Simulation summary

compound, case, theory, remark, result
polar orthorhombic (Pca21) ZrO2 with Gd on 12.5% of the cation sites and Nb on 12.5% of the cation sites, "stress-free, one quasi-random Zr24Gd4Nb4O64 cell", r2SCAN+rVV10, not checked against measurements, average ion-clamped dielectric constant ε∞ 5.15
protonolysis reaction Rh(CH2CHCH2)(CO)2(g) + HI(g) → RhI(CO)2(g) + CH3CHCH2(g), -, ωB97M-V//ωB97X-D3(BJ), this method missed its lab check on activation energies, enthalpy of the singlet transition state for step 1 of 2 relative to the separated reactants at 298 K 15.6 kJ/mol
gas-phase reaction SbH2(OMe) → SbH3 + HCHO, -, ωB97M(2)//PBE0-D3(BJ), not checked against measurements, enthalpy of activation at 298 K (one step) 244.7 kJ/mol
the aqueous cleavage of the Ge-O bond of GeH2(GeH3)-OH (a cluster model of germanium) by H2O2 (keeping its O-O bond), "3 further explicit waters, etchant at 1 mol/L, associative path", B3LYP-D4/C-PCM, this method missed its lab check, Gibbs free energy at 25 °C of the upper point relative to the lower point (points taken from the ωB97M-V barrier) 93.0 kJ/mol
Al(CH3)3Cl adsorbed on the W(110) surface, -, rev-vdW-DF2, "this method missed its lab check; a bond is so stretched that an adsorbate may be little more than its pieces; some starts fell apart, so it may be short-lived", "formation energy taking Al(s), CH4(g), HCl(g) and H2(g) as the reference states -1.92 eV"
Zr(NMe2)4 adsorbed on bare Ir(111), "molecular adsorption, coverage 0.98 nm⁻²", r2SCAN+rVV10, -, "E_def,surf 0.40 eV; adsorbate distortion energy 2.85 eV; adsorbate-surface interaction energy E_int at the adsorbed geometry -7.38 eV; non-local dispersion part of the adsorption energy -1.52 eV"
Cl-terminated Si(100)-(2×1) (one Cl per dimer atom), "surface Si atom (bonded to Cl and 2 Si, and to C of the adsorbate; 1.8 Å below the adsorbate-free surface's top heavy atom) beside reacted benzaldehyde (inserted into a surface Si-Si bond), 0.85 nm⁻² coverage", HSE06 ΔSCF on r2SCAN+rVV10 geometries, "its lab check passed, but had no case like this; other products may be lower", "Si 2p3/2 BE (vs. E_vac of the adsorbate-free surface, one-point calibration to experiment) 105.92 eV; Si 2p3/2 binding energy shift relative to the substrate peak 0.85 eV"
"Si(OH)3–NHBH2 + H3O⁺(aq) (Si–N acid hydrolysis, SiBN cluster model)", "plus 3 explicit H2O, etchant conc. 1 M, proceeding associatively", ωB97M-V/C-PCM//B3LYP-D4, "this method missed its lab check; probably too high, as the hydronium must stay beside the bond", "G(reactant complex) − G(separated reactants) at 25 °C 27.4 kJ/mol; Gibbs free energy change at 25 °C from the separated reactants to transition state 1 (Si-O bond-forming step) 88.6 kJ/mol; ΔG(separated reactants → intermediate adduct) at 25 °C 69.1 kJ/mol; Gibbs free energy ΔG at 25 °C of the second transition state, involving cleavage of the Si–N bond and 2 hydrogen transfers, referenced to infinitely separated reactants 70.3 kJ/mol; relative Gibbs energy of the post-reaction complex (25 °C, separated reactants as zero) 6.4 kJ/mol"